Computed values

a-InGaZnO4 at a low density of 5.53 g/cm³, O atom (bonded to 3 In and 1 Zn; 3.53 Å from the defect) at an O vacancy holding two H (charge 0; as two H on metals; the missing O was bonded to 4 In; nearest metals In at 2.1 Å, In at 2.3 Å, In at 2.3 Å, In at 2.5 Å and Zn at 3.5 Å) | DFT-r2SCAN (remark: not checked against measurements; a learned potential made the glass; the structure isn't a minimum in HSE06; with the core hole its sign may differ) | O 1s binding energy shift in the initial-state approximation, relative to the O mean in the pristine film: 0.29 eV | initial-state chemical shift of the O 1s XPS binding energy from the same atom's defect-free value: -0.01 eV